First-principles data

formula  space group  case  theory  remark  result
Zr4N5  C2/m  (0 0 1) slab, 20.4-Å-thick slab  DFT (PBEsol)  -  surface energy per unit area 1.4 J m-2
In2GaAlAs4  P3m1  Si substituting for Al, 1 in 4  PET-MAD-S 1.6 (machine-learned potential)  -  substitution energy E_sub 1.4 eV
Heusler TiCo2Al  Fm-3m  W_Ti center, 12.5% W-doped  MS-PBEl  -  mean density of states in a window of roughly ±0.4 eV centred on E_F 0.333 states/eV per atom; degree of spin polarisation around E_F 95.78 %; net μ_spin per cell 10 μ_B; maximum local spin moment 0.909 μ_B
Mg2Ge3O8  C2/m  -  HSE06 hybrid DFT  -  atomic volume 10 Å^3/atom
CuN3C3H4Cl  P-1  Cu_i (q = 0) center, relative to the pure elements, supercell of 24 atoms  PET-OMat-S+D3(BJ) (machine-learned potential)  -  formation enthalpy 1.6 eV
Ba2Hf2ZrO8  C2/m  -  OFR2  -  formation energy per atom -3.4 eV per atom
PtAgO2  C2/m  -  r2SCAN+rVV10  -  atomic volume 13 Å^3/atom
TiWN  I41md  (110) surface, 8.9 Å film  HSE06 hybrid DFT  -  calculated energy band gap 0.0 eV
cation-ordered rocksalt Li3NbO4  -  -  r2SCAN meta-GGA  -  formation energy per atom -2.7 eV per atom
Hf2N2O  C2/m  C_N center (next to 4 Hf and 1 N), 16.7% C-doped  r2SCAN meta-GGA  -  a-axis lattice constant 13.92 Å; b 3.237 Å; unit-cell parameter c 8.036 Å; average bond length at the dopant site (5 nearest neighbors) 2.155 Å; per-atom volume change ΔV/V_0 0.836 %
Heusler ScPd2Al  Fm-3m  (110) surface, 6.7 Å film  mBEEF  doubtful: it includes the strain energy of another functional's geometry  surface energy per unit area 1.3 J m-2
ordered Al2Te0.5S2.5  Imm2  -  PET-OMat-S (machine-learned potential)  -  G_H 19.96 GPa; polycrystalline Young's modulus (Hill) 48.76 GPa; Γ-point frequency of the computational cell's topmost phonon branch 503.8 cm-1; enthalpy of mixing ΔH_mix from the I41md end members Al2S3 and Al2Te3 -12.82 meV/atom; Poisson's ratio from the Hill-averaged bulk and shear moduli 0.222; polycrystalline longitudinal sound velocity 4.645 km/s